- SrPdIn2 in No. 63, r2SCAN cell and atomic positions, with b > c > a: LAK + Boltzmann transport with a constant mean free path (remark: the same calculation in r2SCAN missed its lab check) apparent carrier density from the size of the mean Hall coefficient at 295 K 5.09 ×10²² cm⁻³, Hall mobility at 295 K per nm of mean free path 0.658 cm²/(V s)
- Y3ReB7 in No. 63, r2SCAN cell and atomic positions, with b > c > a: HSE06 + Boltzmann transport with a constant mean free path (remark: the same calculation in r2SCAN missed its lab check; the mean Hall coefficient's sign depends on the scattering that is assumed) apparent carrier density from the size of the mean Hall coefficient at 295 K 1.11 ×10²² cm⁻³, Hall mobility at 295 K per nm of mean free path 1.33 cm²/(V s)
- HfSb in No. 63, r2SCAN-optimized geometry with lattice parameters a < b < c: HSE06 + Boltzmann transport with a constant mean free path (remark: the same calculation in r2SCAN missed its lab check; the mean Hall coefficient's sign depends on the scattering that is assumed) apparent carrier density from the size of the mean Hall coefficient at 295 K 1.63 ×10²² cm⁻³, Hall mobility at 295 K per nm of mean free path 1.35 cm²/(V s)
- IrCuB in No. 43, r2SCAN cell and atomic positions, with b > a > c: HSE06 + Boltzmann transport with a constant mean free path (remark: the same calculation in r2SCAN missed its lab check) apparent carrier density from the size of the mean Hall coefficient at 295 K 2.71 ×10²² cm⁻³, Hall mobility at 295 K per nm of mean free path 0.495 cm²/(V s)
- LiLaGe2 in No. 62, structure optimized with r2SCAN, axes chosen so that c > a > b: r²SCAN with spin–orbit coupling + Boltzmann transport with a constant mean free path (remark: the same calculation in r2SCAN missed its lab check; so anisotropic that a polycrystal's value can lie far from the mean) apparent carrier density from the size of the mean Hall coefficient at 295 K 2.65 ×10²² cm⁻³, Hall mobility at 295 K per nm of mean free path 0.497 cm²/(V s)
- SrIn in No. 43, r2SCAN cell and atomic positions, with b > a > c: r²SCAN with spin–orbit coupling + Boltzmann transport with a constant mean free path (remark: the same calculation in r2SCAN missed its lab check; its Fermi surface is small, so slight doping could change this greatly; so anisotropic that a polycrystal's value can lie far from the mean) apparent carrier density from the size of the mean Hall coefficient at 295 K 0.404 ×10²² cm⁻³, Hall mobility at 295 K per nm of mean free path 1.01 cm²/(V s)
- NiAs-type PtBi in No. 194, after r2SCAN structural relaxation: r²SCAN with spin–orbit coupling + Boltzmann transport with a constant mean free path (remark: the same calculation in r2SCAN missed its lab check) apparent carrier density from the size of the mean Hall coefficient at 295 K 4.62 ×10²² cm⁻³, Hall mobility at 295 K per nm of mean free path 1.24 cm²/(V s)
- LuRu in No. 221, after r2SCAN structural relaxation: LAK + Boltzmann transport with a constant mean free path (remark: the same calculation in r2SCAN missed its lab check) apparent carrier density from the size of the mean Hall coefficient at 295 K 6.29 ×10²² cm⁻³, Hall mobility at 295 K per nm of mean free path 1.36 cm²/(V s)
- BaCd in Pm-3m, r2SCAN structure: PBEsol + Boltzmann transport with a constant mean free path (remark: the same calculation in r2SCAN missed its lab check) apparent carrier density from the size of the mean Hall coefficient at 295 K 2.87 ×10²² cm⁻³, Hall mobility at 295 K per nm of mean free path 1.34 cm²/(V s)
- TiCuSi in No. 62, structure optimized with r2SCAN, axes chosen so that c > a > b: HSE06 + Boltzmann transport with a constant mean free path (remark: the same calculation in r2SCAN missed its lab check) apparent carrier density from the size of the mean Hall coefficient at 295 K 2.22 ×10²² cm⁻³, Hall mobility at 295 K per nm of mean free path 1.46 cm²/(V s)
- ZrNiAl-type LaPdSn, after r2SCAN structural relaxation: HSE06 + Boltzmann transport with a constant mean free path (remark: the same calculation in r2SCAN missed its lab check; so anisotropic that a polycrystal's value can lie far from the mean) apparent carrier density from the size of the mean Hall coefficient at 295 K 0.712 ×10²² cm⁻³, Hall mobility at 295 K per nm of mean free path 1.96 cm²/(V s)
- YNiSi in No. 62, structure optimized with r2SCAN, axes chosen so that c > a > b: r²SCAN + Boltzmann transport with a constant mean free path (remark: this method missed its lab check; so anisotropic that a polycrystal's value can lie far from the mean) apparent carrier density from the size of the mean Hall coefficient at 295 K 2.96 ×10²² cm⁻³, Hall mobility at 295 K per nm of mean free path 1.33 cm²/(V s)
- La3Sn4 in No. 63, r2SCAN-optimized geometry with lattice parameters a < b < c: LAK + Boltzmann transport with a constant mean free path (remark: the same calculation in r2SCAN missed its lab check) apparent carrier density from the size of the mean Hall coefficient at 295 K 0.627 ×10²² cm⁻³, Hall mobility at 295 K per nm of mean free path 2.65 cm²/(V s)
- CaPdSi in No. 14, structure optimized with r2SCAN, axes chosen so that c > a > b: LAK + Boltzmann transport with a constant mean free path (remark: the same calculation in r2SCAN missed its lab check) apparent carrier density from the size of the mean Hall coefficient at 295 K 4.09 ×10²² cm⁻³, Hall mobility at 295 K per nm of mean free path 0.564 cm²/(V s)
- KBi2 in Fd-3m, r2SCAN structure: r²SCAN + Boltzmann transport with a constant mean free path (remark: this method missed its lab check; without dispersion, so weakly bound layers or chains may lie too far apart; the bands' parts of the mean Hall coefficient nearly cancel, so unequal scattering could change even its sign) apparent carrier density from the size of the mean Hall coefficient at 295 K 10.3 ×10²² cm⁻³, Hall mobility at 295 K per nm of mean free path 0.420 cm²/(V s)
- CaNiGe2 in No. 63, r2SCAN cell and atomic positions, with b > a > c: r²SCAN + Boltzmann transport with a constant mean free path (remark: this method missed its lab check) apparent carrier density from the size of the mean Hall coefficient at 295 K 4.93 ×10²² cm⁻³, Hall mobility at 295 K per nm of mean free path 0.935 cm²/(V s)
- Sr2Pt2In in No. 15, r2SCAN-relaxed structure, b < c < a: LAK + Boltzmann transport with a constant mean free path (remark: the same calculation in r2SCAN missed its lab check) apparent carrier density from the size of the mean Hall coefficient at 295 K 4.39 ×10²² cm⁻³, Hall mobility at 295 K per nm of mean free path 0.340 cm²/(V s)
- K3Au5Pb in No. 74, r2SCAN cell and atomic positions, with b > c > a: r²SCAN + Boltzmann transport with a constant mean free path (remark: this method missed its lab check; so anisotropic that a polycrystal's value can lie far from the mean) apparent carrier density from the size of the mean Hall coefficient at 295 K 0.226 ×10²² cm⁻³, Hall mobility at 295 K per nm of mean free path 6.22 cm²/(V s)
- Y3Pd2 in No. 148, after r2SCAN structural relaxation: r²SCAN + Boltzmann transport with a constant mean free path (remark: this method missed its lab check; a lower, magnetic state may exist; the bands' parts of the mean Hall coefficient nearly cancel, so unequal scattering could change even its sign) apparent carrier density from the size of the mean Hall coefficient at 295 K 4.24 ×10²² cm⁻³, Hall mobility at 295 K per nm of mean free path 0.546 cm²/(V s)
- LaZn2Al2 in No. 139, after r2SCAN structural relaxation: r²SCAN + Boltzmann transport with a constant mean free path (remark: this method missed its lab check) apparent carrier density from the size of the mean Hall coefficient at 295 K 1.15 ×10²² cm⁻³, Hall mobility at 295 K per nm of mean free path 3.15 cm²/(V s)
- LaIr2As2 in No. 129, after r2SCAN structural relaxation: HSE06 + Boltzmann transport with a constant mean free path (remark: the same calculation in r2SCAN missed its lab check) apparent carrier density from the size of the mean Hall coefficient at 295 K 2.06 ×10²² cm⁻³, Hall mobility at 295 K per nm of mean free path 1.42 cm²/(V s)
- LaNi2AsN in No. 63, r2SCAN cell and atomic positions, with b > c > a: r²SCAN with spin–orbit coupling + Boltzmann transport with a constant mean free path (remark: the same calculation in r2SCAN missed its lab check) apparent carrier density from the size of the mean Hall coefficient at 295 K 19.7 ×10²² cm⁻³, Hall mobility at 295 K per nm of mean free path 0.208 cm²/(V s)
- Pt5SnP in No. 123, after r2SCAN structural relaxation: HSE06 + Boltzmann transport with a constant mean free path (remark: the same calculation in r2SCAN missed its lab check; the lattice has imaginary phonons at 295 K in one or more functionals) apparent carrier density from the size of the mean Hall coefficient at 295 K 2.68 ×10²² cm⁻³, Hall mobility at 295 K per nm of mean free path 1.32 cm²/(V s)
- Ta3B4 in No. 71, r2SCAN-optimized geometry with lattice parameters a < b < c: LAK + Boltzmann transport with a constant mean free path (remark: the same calculation in r2SCAN missed its lab check) apparent carrier density from the size of the mean Hall coefficient at 295 K 4.37 ×10²² cm⁻³, Hall mobility at 295 K per nm of mean free path 1.33 cm²/(V s)
- SrRh6As4 in No. 187, after r2SCAN structural relaxation: HSE06 + Boltzmann transport with a constant mean free path (remark: the same calculation in r2SCAN missed its lab check) apparent carrier density from the size of the mean Hall coefficient at 295 K 12.3 ×10²² cm⁻³, Hall mobility at 295 K per nm of mean free path 0.267 cm²/(V s)
- triclinic RhBi2, r2SCAN-optimized geometry with lattice parameters a < b < c: PBEsol + Boltzmann transport with a constant mean free path (remark: the same calculation in r2SCAN missed its lab check; without dispersion, so weakly bound layers or chains may lie too far apart) apparent carrier density from the size of the mean Hall coefficient at 295 K 0.704 ×10²² cm⁻³, Hall mobility at 295 K per nm of mean free path 1.32 cm²/(V s)
- PtPb2 in No. 140, after r2SCAN structural relaxation: HSE06 + Boltzmann transport with a constant mean free path (remark: the same calculation in r2SCAN missed its lab check; the mean Hall coefficient's sign depends on the scattering that is assumed) apparent carrier density from the size of the mean Hall coefficient at 295 K 21.2 ×10²² cm⁻³, Hall mobility at 295 K per nm of mean free path 0.221 cm²/(V s)
- alpha-Ta2C, after r2SCAN structural relaxation: PBEsol + Boltzmann transport with a constant mean free path (remark: the same calculation in r2SCAN missed its lab check) apparent carrier density from the size of the mean Hall coefficient at 295 K 0.415 ×10²² cm⁻³, Hall mobility at 295 K per nm of mean free path 6.50 cm²/(V s)
- ScCu2 in I4/mmm, r2SCAN structure: PBEsol + Boltzmann transport with a constant mean free path (remark: the same calculation in r2SCAN missed its lab check) apparent carrier density from the size of the mean Hall coefficient at 295 K 10.6 ×10²² cm⁻³, Hall mobility at 295 K per nm of mean free path 0.434 cm²/(V s)
- YPt2Si2 in No. 129, after r2SCAN structural relaxation: r²SCAN + Boltzmann transport with a constant mean free path (remark: this method missed its lab check) apparent carrier density from the size of the mean Hall coefficient at 295 K 6.40 ×10²² cm⁻³, Hall mobility at 295 K per nm of mean free path 0.800 cm²/(V s)
- LaAuAl3 in No. 107, after r2SCAN structural relaxation: r²SCAN + Boltzmann transport with a constant mean free path (remark: this method missed its lab check) apparent carrier density from the size of the mean Hall coefficient at 295 K 1.59 ×10²² cm⁻³, Hall mobility at 295 K per nm of mean free path 1.74 cm²/(V s)
- W2As3 in C2/m, r2SCAN structure, axes b < c < a: HSE06 + Boltzmann transport with a constant mean free path (remark: the same calculation in r2SCAN missed its lab check) apparent carrier density from the size of the mean Hall coefficient at 295 K 3.75 ×10²² cm⁻³, Hall mobility at 295 K per nm of mean free path 0.515 cm²/(V s)